DFT results

gas-phase dissociative ionization e⁻ + AlCl(OiPr) → Al(OiPr) + Cl⁺ + 2 e⁻ by CCSD(T)//ωB97X-D3(BJ) (remark: not checked against measurements) -> thermochemical threshold energy at 0 K 15.83 eV
gas-phase dissociative electron attachment e⁻ + AlF3(NHMe2) → AlF2(NHMe2) + F⁻ by B2GP-PLYP-D3(BJ)//ωB97X-D3(BJ) (remark: not checked against measurements) -> thermochemical threshold energy at 0 K 3.81 eV
gas-phase EI fragmentation pathway SiCl(OH)$_{3}$ + e⁻ → Si(OH)$_{3}$ + Cl⁺ + 2e⁻ by B2GP-PLYP-D3(BJ)//ωB97X-D3(BJ) (remark: not checked against measurements) -> thermochemical threshold energy at 0 K 17.89 eV
gas-phase dissociative electron attachment e⁻ + MoCl5(NMe3) → MoCl4(NMe3)⁻ + Cl by PBE0-D3(BJ)//ωB97X-D3(BJ) (remark: not checked against measurements) -> thermochemical threshold energy at 0 K -0.86 eV
gas-phase dissociative ionization e⁻ + SiMe2(iPr) → SiMe(iPr) + CH3⁺ + 2 e⁻ by CCSD(T)//ωB97X-D3(BJ) (remark: not checked against measurements) -> thermochemical threshold energy at 0 K 12.48 eV
the gas-phase dissociative electron attachment e⁻ + InH(OH) → In(OH) + H⁻ by ωB97M-V//ωB97X-D3(BJ) (remark: not checked against measurements) -> thermochemical threshold energy at 0 K 0.13 eV
gas-phase ion-pair formation e⁻ + ZrCp(NH2)3 → ZrCp(NH2)2⁺ + NH2⁻ + e⁻ by B2GP-PLYP-D3(BJ)//ωB97X-D3(BJ) (remark: not checked against measurements) -> thermochemical threshold energy at 0 K 8.97 eV
gas-phase dissociative ionization e⁻ + SiH2(PMe3) → SiH2 + PMe3⁺ + 2 e⁻ by PBE0-D3(BJ)//ωB97X-D3(BJ) (remark: not checked against measurements) -> thermochemical threshold energy at 0 K 9.48 eV
CFBrI⁺ + F + 2e⁻ channel in electron ionization of gaseous CF$_{2}$BrI by ωB97M-V//ωB97X-D3(BJ) -> thermochemical threshold energy at 0 K 12.62 eV
gas-phase EI fragmentation pathway CHFBrI + e⁻ → CHBrI + F⁺ + 2e⁻ by r²SCAN-D4//ωB97X-D3(BJ) -> thermochemical threshold energy at 0 K 21.92 eV
gas-phase DEA reaction e⁻ + GeN → Ge⁻ + N, parent molecule: germanium mononitride by r²SCAN-D4//ωB97X-D3(BJ) (remark: not checked against measurements) -> thermochemical threshold energy at 0 K 2.06 eV
gas-phase dissociative ionization e⁻ + Mo(NtBu)2(OH) → Mo(NtBu)2 + OH⁺ + 2 e⁻ by PBE0-D3(BJ)//ωB97X-D3(BJ) (remark: not checked against measurements; a ground state's spin is unsure) -> thermochemical threshold energy at 0 K 17.67 eV
gas-phase ion-pair formation e⁻ + InMe(NMe2) → InMe⁺ + NMe2⁻ + e⁻ by r²SCAN-D4//ωB97X-D3(BJ) (remark: not checked against measurements) -> thermochemical threshold energy at 0 K 7.91 eV
gas-phase EI fragmentation pathway IrOI + e⁻ → IrO + I⁺ + 2e⁻ by r²SCAN-D4//ωB97X-D3(BJ) (remark: not checked against measurements; includes a large, rough spin-orbit shift; a ground state's spin is unsure) -> thermochemical threshold energy at 0 K 13.48 eV
gas-phase dissociative ionization e⁻ + GeH3(tBu) → GeH3⁺ + tBu + 2 e⁻ by CCSD(T)//ωB97X-D3(BJ) (remark: not checked against measurements) -> thermochemical threshold energy at 0 K 11.01 eV
the gas-phase ion-pair formation e⁻ + HfCl2(NMe2) → HfCl(NMe2)⁺ + Cl⁻ + e⁻ by B2GP-PLYP-D3(BJ)//ωB97X-D3(BJ) (remark: not checked against measurements) -> thermochemical threshold energy at 0 K 8.19 eV